DFT results

We ran LAK on r2SCAN geometries on an O atom (bonded to 1 In and 3 Zn at 1.97 to 2.17 Å) in amorphous InGaZnO4 (cooled at 3 K/ps) (defect-free, quenched sample 7) (remark: such values missed their lab check; a learned potential made the glass) and found that its quadrupole coupling C_Q of ¹⁷O is -2.26 MHz.